Simulation summary

EAM (force field) predicts that AlAgTa (#74) has an arithmetic mean of the Voigt and Reuss shear moduli of 39.82 GPa, a Hill Young's modulus E_H of 108.5 GPa, a Poisson's ratio ν_H in the Hill approximation of 0.363, an aggregate compressional wave velocity V_P of 4.292 km/s, a S-wave velocity of the polycrystalline material of 1.990 km/s and a Debye temperature Θ_D from the average sound velocity of 257.6 K.